Simulation summary

## β-Ga2O3(010), hydroxylated, terminal OH 5.8 nm⁻², bridging OH 5.8 nm⁻², reaction O-H* + Sn(OMe)4 → O-Sn(OMe)3* + MeOH (first ligand exchange), 1.37 nm² cell
r2SCAN+rVV10 results
remark: not checked against measurements; other bonds change too
adsorption energy before reaction (negative if bound): -3.96 eV

## tetragonal TiSrO3 (space group No. 140), ruthenium substitutional on titanium, charge -1, spin 1/2, about C4h symmetry, nucleus: O with 2 Ti at 1.93 to 1.99 Å and 2 Sr at 2.67 to 2.68 Å, 4.47 Å from the atom with the most spin, mean of 4 alike
HSE06 results
remark: some of the distortion may be the host's own
isotropic ¹⁷O hyperfine coupling a: -0.48 MHz
axial ¹⁷O hyperfine coupling b (A∥ = a + 2b): -0.56 MHz
quadrupole coupling eQVzz/h of ¹⁷O: -1.16 MHz
field-gradient asymmetry η: 0.13
net spin on the atom (in its Voronoi cell): 0.003 electrons
net p spin on the atom (in its PAW sphere): 0.002 electrons

## (101) surface of α-cristobalite SiO2 with 4.9 Q³ silanols/nm², band of the Si-O stretch of O bonded to Hf and Si (mixed with the Hf-O stretch of O bonded to Hf and Si; one mode per cell) at the reacting site before the step O-Hf(C5H5)2Cl* + H2O → O-Hf(C5H5)2(OH)* + HCl (earlier: HfCp2Cl2 binds at O-H and loses Cl as HCl), 1.6 nm² cell
r2SCAN+rVV10 results
remark: such values missed their lab check in r2SCAN+rVV10
harmonic wavenumber: 1045 cm-1
harmonic wavenumber with D in place of H: 1043 cm-1

## β-Si3N4(0001) with 6.0 OH and 6.0 NH per nm², etch step (*N)2(*NH)Si(OH) + H2O(g) → (*N)(*NH)Si(OH)2 + *NH (H2O breaking the Si-N back bond (to *N), with a neighbouring group of the surface as the proton's relay), 1.50 nm² cell
transition-state theory on HSE06-D3(BJ)//r2SCAN+rVV10 with a CCSD(T) cluster correction results
remark: r2SCAN+rVV10 missed its lab check on barriers; the saddle may be that of another motion; the surface is metastable, as it has a lower form
log10 of the rate of crossing the barrier in s⁻¹ (from the gas at 1 Torr, per free site, 25 °C): -25.8
log10 of the rate of crossing the barrier in s⁻¹ (from the gas at 1 Torr, per free site, 250 °C): -14.1
log10 of the rate of crossing the barrier in s⁻¹ (from the gas at 1 Torr, per free site, 600 °C): -7.7
log10 of the rate constant of crossing the barrier in s⁻¹ (from the adsorbed state, 25 °C): -23.4
log10 of the rate constant of crossing the barrier in s⁻¹ (from the adsorbed state, 250 °C): -8.2
log10 of the rate constant of crossing the barrier in s⁻¹ (from the adsorbed state, 600 °C): -0.1